KAsN$_2$ (Fd$\bar{3}$m, cubic); DFT-PBEsol; calculated direct gap E$_g$,dir: 0.319 eV
beryllium mercury zinc telluride BeHg$_2$ZnTe$_4$ (P$\bar{4}$m2, tetragonal); hybrid DFT (HSE06); calculated direct gap E$_g$,dir: 1.180 eV; G$_{VRH}$: 21.48 GPa; modulus of elasticity (Hill average): 55.89 GPa; second-order elastic constant C$_{11}$: 78.22 GPa; second-order elastic constant C$_{12}$: 22.98 GPa; second-order elastic constant C$_{13}$: 37.73 GPa
In$_4$Al$_2$Sb$_3$As$_3$ (P$\bar{4}$m2, tetragonal), -2.4% (001) biaxial strain; hybrid DFT (HSE06); calculated direct gap E$_g$,dir: 0.398 eV; median of the energy distribution of optical transitions: 4.064 eV
ordered Cs$_{0.5}$Rb$_{1.5}$PCl$_5$ (Pmm2, orthorhombic); DFT (LDA); calculated direct gap E$_g$,dir: 2.830 eV
Ag2ZnSiS4 (Pc), +1.5% uniaxial strain along [001], other dimensions held; PBEsol+D3; calculated direct gap E$_g$,dir: 1.935 eV; vs lab value: unstrained Ag2ZnSiS4 (monoclinic, Pc): band gap 3.28 eV (direct)
alpha-UH2O4, +3% biaxial strain in (100), no Poisson relaxation; hybrid DFT (HSE06); calculated direct gap E$_g$,dir: 4.001 eV; m$_h$* (harmonic average over directions): 1.326 m0
LiIn3Sb2Te2 (P-4m2); hybrid DFT (HSE06); calculated direct gap E$_g$,dir: 0.964 eV
SrCd2As2 (P-3m1); hybrid DFT (HSE06); calculated direct gap E$_g$,dir: 0.878 eV